{"formula": "hexagonal Au3 Sr7", "sg": "P6_3mc, no. 186", "case": "point defect Ba_Sr (site 1 of 3), dopant: Ba, 7.14%", "xc": "DFT-r2SCAN", "length of lattice vector a [Å]": 11.14, "length of lattice vector c [Å]": 7.269, "average distance from the dopant site to its 3 nearest neighbors [Å]": 3.241, "ΔV/V (per-atom volumes) [%]": 1.415}
{"formula": "Al1 Ga4 N2 P3", "case": "(11-20) slab, ≈7-Å-thick layer with the outermost P substituted by As, indices in the ordered crystal's lattice basis", "xc": "DFT-PBEsol", "valence band maximum below the vacuum level [eV]": 5.32}
{"formula": "tetragonal Ga1 Pt1 Si1", "sg": "P4/nmm, no. 129", "case": "(100) slab, t_film = 10.3 Å", "xc": "DFT-PBEsol", "remark": "doubtful", "density of electronic states g(E) within roughly 0.2 eV on either side of the Fermi level [states/eV per atom]": 0.382}
{"formula": "monoclinic C4 Ga3 O4 Sc1 Y4", "sg": "Pm, no. 6", "xc": "DFT-r2SCAN", "electron band mass [m_0]": 0.48}